Simulation summary

Q: What does DFT (PBEsol) give for In₂LaN₃ (P3̄m1, no. 164) (ordered, space group P3̄m1, 33% unlike pairs)?
A: The unit-cell parameter a is 3.478 Å, the c is 8.162 Å, the calculated density is 7.974 g/cm^3 and the mean distance to the closest neighbouring atom is 2.407 Å.

Task: estimate the DFT (PBE) result for ordered Mg₀.₂₅Cd₀.₂₅Zn₀.₅O (Amm2, no. 38) (+2% uniaxial deformation along [100], cell otherwise fixed).
Answer: mean distance to the closest neighbouring atom 2.030 Å, minimum first-shell distance around Zn 2.004 Å and longest Zn–X distance (X = first-shell neighbor) 2.086 Å

Q: What does DFT (PBEsol) give for WSiC₂ (P3m1, no. 156) ((0001) biaxial strain, ε = +0.75%)?
A: The ε_⊥ (normal to the (0001) plane) is -0.428 %.

Q: What does DFT-LDA give for BiZn₂Br (R3m, no. 160)?
A: The c33 is 42.30 GPa and the c44 is 8.44 GPa.

Task: estimate the EAM (force field) result for Pt₂Co₃ (C2/m, no. 12) (remark: without LO-TO splitting).
Answer: highest-frequency Γ mode without LO–TO splitting 247 cm^-1

Q: What does SevenNet-l3i5 (machine-learned potential) give for ordered In₀.₅Ga₀.₅AlO₃ (R3, no. 146)?
A: The compression modulus is 194 GPa.

Q: What does PET-MAD-S 1.6 (machine-learned potential) give for NbAlO₄ (P4̄m2, no. 115)?
A: The volume per atom is 10 A^3/atom.

Task: estimate the DFT (PBEsol) result for Pt₂Mo (Immm, no. 71) (sheared by +1.5% between the [001] and [010] axes).
Answer: mean distance to the closest neighbouring atom 2.713 Å, minimum first-shell distance around Mo 2.737 Å and longest Mo–X distance (X = first-shell neighbor) 2.781 Å

Q: What does r²SCAN+rVV10 give for Ag3In3SnSb (Pm) (-1.2% biaxial strain in the (010) plane)?
A: The density of states within about 0.2 eV of the Fermi energy is 0.353 states/eV per atom.

Task: estimate the PET-MAD-S 1.6 (machine-learned potential) result for rock-salt TiN (remark: without LO-TO splitting).
Answer: highest-frequency Γ mode without LO–TO splitting 535 cm^-1

Task: estimate the PBE+U result for CrBa₂Si₂O₈ (Pba2, no. 32).
Answer: largest on-site spin moment 2.100 μB

Q: What does SCAN give for cubic SbRb₃ (Fm3̄m, no. 225)?
A: The effective mass of electrons is 0.15 m_e.